DFT results

Calculations on a (111) slab of W (4.6 Å thick film) with RPBE (remark: doubtful: it includes the strain energy of another functional's geometry) yield a surface energy γ of 3.42 J m-2. When W (Im-3m) is measured, the mean surface energy is 2.9 J/m² (crystal-vapor).
With DFT (PBE), we obtain for a (11-20) slab of LaY (space group P-6m2, hexagonal) (10.7 Å thick film) (remark: doubtful: it includes the strain energy of another functional's geometry) a surface energy γ of 0.79 J m-2.
With DFT (PBE), we obtain for the (11-20) surface of In2GaAlN4 (space group R3m) (5.0 Å film) an E_vac − E_VBM of 4.99 eV.
Calculations on a (100) slab of monoclinic WP2 (7.4 Å thick film) with DFT (r2SCAN) yield an electron work function of 4.79 eV.
With DFT (r2SCAN), we obtain for a (100) slab of ordered Ga0.5Al0.5 (space group C2/m, monoclinic) (9.5 Å thick film) (remark: doubtful: it includes the strain energy of another functional's geometry) a surface energy γ of 0.67 J m-2.
With EAM (force field), we obtain for the (001) surface of Fe3Ni2 (space group C2/m) (11.0 Å film) a surface energy γ of 1.94 J m-2.
With DFT (PBE), we obtain for a (11-20) slab of Au2In3Sn (space group R3m, rhombohedral) (7.0 Å thick film) an electron work function of 3.99 eV.
Calculations on LuAl3 (space group P63/mmc) with PET-OMat-S (machine-learned potential) yield an E_form of -0.36 eV/atom.
Calculations on SrCuFeO3 (space group Amm2, orthorhombic) with DFT (PBEsol) yield a calculated VBM–CBM gap of 0.00 eV.
Calculations on a (100) slab of MnP-type PtGe (11.5 Å thick film) with DFT (PBEsol) yield a surface energy γ of 1.55 J m-2.
With DFT-LDA, we obtain for a (100) slab of MnCoSi (space group Pnma, orthorhombic) (8.4 Å thick film) an electron work function of 4.36 eV.
With PET-OMat-S (machine-learned potential), we obtain for ordered RhGe0.5Si0.5 (space group Pmn2_1, orthorhombic) a compression modulus of 172 GPa.